First-principles data

Within PET-OMat-S (machine-learned potential), Ti₂Pd₃AlI₂ (I4̄m2, no. 119) (remark: doubtful: it includes the strain energy of another functional's geometry) is found to have an energy of formation of -0.53 eV per atom.

Within DFT-PBEsol, ReC₂ (P6₃/mmc, no. 194) (remark: doubtful: it includes the strain energy of another functional's geometry) is found to have an energy of formation of 1.34 eV per atom.